Simulation summary

## polar orthorhombic (Pca21) HfO2 with Be on 3.12% of the cation sites and compensating vacancies on 1.56% of the O sites, stress-free, one quasi-random Hf31BeO63 cell, single domain, axis 1 the long one and 3 along the polarization as counted from fluorite
r²SCAN results
remark: not checked against measurements
second-order elastic constant C11: 354 GPa
second-order elastic constant C22: 388 GPa
second-order elastic constant C33: 379 GPa
second-order elastic constant C23: 122 GPa
second-order elastic constant C13: 103 GPa
second-order elastic constant C12: 137 GPa

## Mg-Si co-doped wurtzite AlN with 8.33% Mg and 8.33% Si on the cation sites, (0001) growth plane, +2% biaxial strain, one quasi-random Al40Mg4Si4N48 simulation cell, free of domain walls
r²SCAN results
remark: not checked against measurements
second-order elastic constant C11: 352 GPa
second-order elastic constant C12: 105 GPa
second-order elastic constant C13: 102 GPa
second-order elastic constant C33: 306 GPa
second-order elastic constant C44: 124 GPa

## Mg-Hf co-doped wurtzite Al0.75Sc0.25N with 2.08% Mg and 2.08% Hf on the cation sites, σ = 0, monodomain, single SQS configuration, Al34Sc12HfMgN48
r²SCAN results
remark: not checked against measurements
second-order elastic constant C11: 322 GPa
second-order elastic constant C12: 144 GPa
second-order elastic constant C13: 127 GPa
second-order elastic constant C33: 244 GPa
second-order elastic constant C44: 103 GPa

## polar orthorhombic (Pca21) ZrO2 with Y on 6.25% of the cation sites and compensating vacancies on 1.56% of the O sites, (001) thin film under -2% epitaxial strain, equal biaxial, one Zr30Y2O63 SQS supercell, single-domain, Cartesian 1 along the longest lattice vector of the polar cell, 3 along +P with fluorite as the zero of polarization
r²SCAN+rVV10 results
remark: not checked against measurements
second-order elastic constant C11: 419 GPa
second-order elastic constant C22: 379 GPa
second-order elastic constant C33: 400 GPa
second-order elastic constant C23: 143 GPa
second-order elastic constant C13: 137 GPa
second-order elastic constant C12: 194 GPa

## wurtzite AlN alloyed with Nd at 33.3% of the cation sites, σ = 0, monodomain, single SQS configuration, Al32Nd16N48
HSE06 results
remark: not checked against measurements
second-order elastic constant C11: 220 GPa
second-order elastic constant C12: 114 GPa
second-order elastic constant C13: 108 GPa
second-order elastic constant C33: 234 GPa
second-order elastic constant C44: 55 GPa

## polar orthorhombic (Pca2_1) ZrO2, Si on 6.25% of cation sites, dopants filling adjacent cation planes in turn, planes normal to the polar phase's c axis, zero external stress, Zr30Si2O64 periodic cell, one domain, index 1 for the long axis and 3 for the polar axis, pointing along P relative to fluorite
GGA-PBEsol results
remark: not checked against measurements
second-order elastic constant C11: 279 GPa
second-order elastic constant C22: 357 GPa
second-order elastic constant C33: 334 GPa
second-order elastic constant C23: 120 GPa
second-order elastic constant C13: 82 GPa
second-order elastic constant C12: 119 GPa

## Ge/Ti co-substituted Pca2₁ Hf0.5Zr0.5O2 (Ge on 3.12% of cation sites, Ti on 3.12% of cation sites), fully relaxed, one Hf15Zr15GeTiO64 special quasirandom structure (SQS), single-domain, x_1 along the long axis and x_3 along P, with P referenced to fluorite
GGA-PBEsol results
remark: not checked against measurements
second-order elastic constant C11: 317 GPa
second-order elastic constant C22: 370 GPa
second-order elastic constant C33: 370 GPa
second-order elastic constant C23: 121 GPa
second-order elastic constant C13: 93 GPa
second-order elastic constant C12: 120 GPa

## polar orthorhombic (Pca21) HfO2 with Cd on 9.38% of the cation sites and compensating vacancies on 4.69% of the O sites, fully relaxed, one Hf29Cd3O61 special quasirandom structure (SQS), single-domain, x_1 along the long axis and x_3 along P, with P referenced to fluorite
LDA results
remark: not checked against measurements
second-order elastic constant C11: 371 GPa
second-order elastic constant C22: 371 GPa
second-order elastic constant C33: 367 GPa
second-order elastic constant C23: 136 GPa
second-order elastic constant C13: 135 GPa
second-order elastic constant C12: 158 GPa

## polar orthorhombic (Pca21) Hf0.5Zr0.5O2 with Al on 6.25% of the cation sites and compensating vacancies on 1.56% of the O sites, (001) thin film under 0% epitaxial strain, equal biaxial, one Hf15Zr15Al2O63 SQS supercell, single-domain, Cartesian 1 along the longest lattice vector of the polar cell, 3 along +P with fluorite as the zero of polarization
GGA-PBEsol results
remark: not checked against measurements
second-order elastic constant C11: 314 GPa
second-order elastic constant C22: 374 GPa
second-order elastic constant C33: 379 GPa
second-order elastic constant C23: 128 GPa
second-order elastic constant C13: 96 GPa
second-order elastic constant C12: 126 GPa

## wurtzite AlN with 16.7% Sc on the cation sublattice, the Sc atoms filling neighboring basal planes in turn, fully relaxed Al40Sc8N48 supercell, single-domain
GGA-PBEsol results
second-order elastic constant C11: 331 GPa
second-order elastic constant C12: 130 GPa
second-order elastic constant C13: 119 GPa
second-order elastic constant C33: 291 GPa
second-order elastic constant C44: 87 GPa

## Be-Ti co-doped wurtzite GaN with 4.17% Be and 4.17% Ti on the cation sites, σ = 0, monodomain, single SQS configuration, Ga44Be2Ti2N48
r²SCAN results
remark: not checked against measurements
second-order elastic constant C11: 353 GPa
second-order elastic constant C12: 132 GPa
second-order elastic constant C13: 99 GPa
second-order elastic constant C33: 384 GPa
second-order elastic constant C44: 95 GPa

## polar orthorhombic (Pca21) ZrO2 with Mg on 3.12% of the cation sites and compensating vacancies on 1.56% of the O sites, (111) film at -1% biaxial strain, one quasi-random Zr31MgO63 cell, single domain, axis 1 the long one and 3 along the polarization as counted from fluorite
r²SCAN results
remark: not checked against measurements
second-order elastic constant C11: 362 GPa
second-order elastic constant C22: 382 GPa
second-order elastic constant C33: 379 GPa
second-order elastic constant C23: 128 GPa
second-order elastic constant C13: 111 GPa
second-order elastic constant C12: 142 GPa

## Mg-Ta co-doped wurtzite AlN with 25% Mg and 12.5% Ta on the cation sites, (0001) growth plane, -3% biaxial strain, one quasi-random Al30Mg12Ta6N48 simulation cell, free of domain walls
r²SCAN results
remark: not checked against measurements
second-order elastic constant C11: 343 GPa
second-order elastic constant C12: 157 GPa
second-order elastic constant C13: 112 GPa
second-order elastic constant C33: 313 GPa
second-order elastic constant C44: 78 GPa

## polar orthorhombic (Pca21) HfO2 with Al on 12.5% of the cation sites and compensating vacancies on 3.12% of the O sites, (001) thin film under +2% epitaxial strain, equal biaxial, one Hf28Al4O62 SQS supercell, single-domain, Cartesian 1 along the longest lattice vector of the polar cell, 3 along +P with fluorite as the zero of polarization
r²SCAN+rVV10 results
remark: not checked against measurements; a more distorted form of the stress-free polar phase is lower
second-order elastic constant C11: 165 GPa
second-order elastic constant C22: 349 GPa
second-order elastic constant C33: 306 GPa
second-order elastic constant C23: 111 GPa
second-order elastic constant C13: 30 GPa
second-order elastic constant C12: 68 GPa

## La/Nb co-substituted Pca2₁ ZrO2 (La on 6.25% of cation sites, Nb on 6.25% of cation sites), (001) thin film under -2% epitaxial strain, equal biaxial, one Zr28La2Nb2O64 SQS supercell, single-domain, Cartesian 1 along the longest lattice vector of the polar cell, 3 along +P with fluorite as the zero of polarization
r²SCAN+rVV10 results
remark: not checked against measurements
second-order elastic constant C11: 411 GPa
second-order elastic constant C22: 383 GPa
second-order elastic constant C33: 383 GPa
second-order elastic constant C23: 147 GPa
second-order elastic constant C13: 136 GPa
second-order elastic constant C12: 186 GPa

## Zn-Nb co-doped wurtzite GaN with 16.7% Zn and 8.33% Nb on the cation sites, σ = 0, monodomain, single SQS configuration, Ga36Zn8Nb4N48
HSE06 results
remark: not checked against measurements
second-order elastic constant C11: 319 GPa
second-order elastic constant C12: 129 GPa
second-order elastic constant C13: 101 GPa
second-order elastic constant C33: 336 GPa
second-order elastic constant C44: 85 GPa